[HLE16] chalcopyrite AgAlTe2, +0.8% uniaxial strain along [110]: direction-averaged optical dielectric constant = 6.174, mean long-wavelength refractive index = 2.485